Calculated properties

1. HfZrO4 in Pc, interstitial O neighboring a Si-for-Hf substitution, polar orthorhombic phase, Hf and Zr in alternate (001) planes, charge -1, spin 1/2, about C1 symmetry, nucleus: Zr with 8 O at 2.13 to 2.45 Å, 2.29 Å from the atom with the most spin: DD-PBE0 on HSE06 geometries (remark: this charge is never the stable one; the isotropic part is numerically unsure by about 3 MHz; the isotropic part lacks core polarization) ⁹¹Zr isotropic hyperfine coupling constant 9.97 MHz
2. ferroelectric LiTaO3 in R3c, P on O's site: DD-RSH-CAM (remark: an unsure finite-size correction; this method missed its lab check) (7+/5+) thermodynamic transition level above the valence band edge 3.92 eV, (7+/5+) thermodynamic transition level below the conduction band edge 2.62 eV